When Rb3AgMn2Cl9 (P-3m1) is calculated with hybrid DFT (HSE06), the magnitude of the largest Mn magnetic moment within atomic spheres is 4.29 μB and the magnitude of the largest Ag magnetic moment within atomic spheres is 0.17 μB.
We ran hybrid DFT (HSE06) on AlCrF5 (Immm, no. 71) and found that its magnitude of the largest Cr magnetic moment within atomic spheres is 3.13 μB.
We ran hybrid DFT (HSE06) on TlCuCoCl5 (P1) and found that its magnitude of the largest Co magnetic moment within atomic spheres is 2.59 μB, its magnitude of the largest Cu magnetic moment within atomic spheres is 0.66 μB and its magnitude of the largest Cl magnetic moment within atomic spheres is 0.13 μB.
We ran hybrid DFT (HSE06) on MgNi2O4 (Cm, no. 8) and found that its magnitude of the largest Ni magnetic moment within atomic spheres is 1.67 μB and its magnitude of the largest O magnetic moment within atomic spheres is 0.17 μB.